Calculated properties

formula  case  theory  remark  result
subsurface interstitial N under the Ru(10-11) surface  the most weakly bound atom of an adsorbed layer of 4.5 N atoms/nm² (3 per cell), with the others left on the surface, most stable site 2.15 to 4.3 Å deep  rev-vdW-DF2  -  height of N above the clean surface's top atoms -3.11 Å; distance from N to the nearest Ru 1.99 Å; distance from N to the nearest other N of the layer 4.23 Å; Bader charge of N -1.03 e
N(ads) on the Si-terminated (101̄2) face of NbSi₂  1.0 nitrogen atoms per square nanometre, energetically most favourable site  rev-vdW-DF2  -  height of N above the clean surface's top atoms -0.15 Å; distance from N to the nearest Si 1.74 Å; distance from N to the nearest Nb 1.99 Å; Bader charge of N -1.61 e
interstitial nitrogen beneath the stepped Mo(321) surface  5.4 N/nm² adlayer (3 per cell), weakest-bound atom placed in its most stable position 2.15 to 4.3 Å beneath the surface, all others adsorbed  rev-vdW-DF2  a whole plane shifted sideways, so it may depend on the slab's size  height of N above the clean surface's top atoms -3.48 Å; distance from N to the nearest Mo 1.98 Å; distance from N to the nearest other N of the layer 4.56 Å; Bader charge of N -1.44 e